Computed values

A 2D form of trigonal LaH$_{2}$I (space group #164) (2 layers) was studied in r²SCAN+D3(BJ)+SOC, where its hole effective mass m$_{h}$* harmonically averaged over directions equals 1.403 mₑ.

Within WC, orthorhombic CaZnO$_{2}$ (space group #59) (remark: doubtful) is found to have a hole effective mass m$_{h}$* harmonically averaged over directions of 0.863 mₑ.

A sheet of Sb2S2Te (space group R3m) (1 layer) was studied in PBEsol+D3(BJ)-ATM, where its hole effective mass m$_{h}$* harmonically averaged over directions equals 0.471 mₑ.

monoclinic ordered Sb$_{2}$Se$_{1.25}$S$_{0.25}$Te$_{1.5}$ (space group #8) was studied in r²SCAN+D3(BJ), where its hole effective mass m$_{h}$* harmonically averaged over directions equals 0.154 mₑ.